Calculated properties

ordered YTe₀.₅S₀.₅ (No. 166) by DFT-PBEsol → bulk modulus K 82 GPa
ordered In₀.₂₅Al₀.₇₅As₀.₂₅Sb₀.₇₅ (No. 8) by DFT-PBEsol → bulk modulus K 54 GPa
WP (P-6m2) by DFT (r2SCAN) → bulk modulus K 255 GPa
Y₃InN (No. 221) by hybrid DFT (HSE06) → bulk modulus K 92 GPa
Li₂CuSb (No. 216) by DFT-PBEsol → bulk modulus K 59 GPa
ordered KNa₀.₅Li₀.₅Te (No. 115) by PET-OMat-S (machine-learned potential) → bulk modulus K 18 GPa
Pb2MgI6 (P-31m) by PET-OMAD-S+D3(BJ) (machine-learned potential) → bulk modulus K 19 GPa
CaNiPdSi₂ (No. 119) by DFT-PBEsol → bulk modulus K 117 GPa
TaWIr₆ (No. 187) by PET-OMat-S (machine-learned potential) → bulk modulus K 328 GPa
ZrAu₃ (No. 194) by hybrid DFT (HSE06) → bulk modulus K 147 GPa
CaAsH (No. 11) by PET-OMat-S (machine-learned potential) → bulk modulus K 39 GPa
TlCu₄S₃ (No. 123) by DFT-PBEsol → bulk modulus K 60 GPa
PbHgSe₂ (No. 160) by DFT (LDA) → bulk modulus K 27 GPa
Y₄GaN₅ (No. 12) by PET-OMat-S (machine-learned potential) → bulk modulus K 153 GPa
ordered HfS₀.₅Se₀.₅Te (No. 156) by r2SCAN+rVV10 → bulk modulus K 31 GPa
Ba₂ZrPbO₆ (No. 225) by SevenNet-l3i5 (machine-learned potential) → bulk modulus K 135 GPa